hexagonal Ti₅Si₃(101̄1) on tetragonal FePd(100) was studied in r2SCAN+rVV10, where its interfacial work of separation equals 3.70 J/m2, its minimum atom–atom distance between film and substrate equals 2.35 angstrom and its contact potential difference equals -0.202 eV.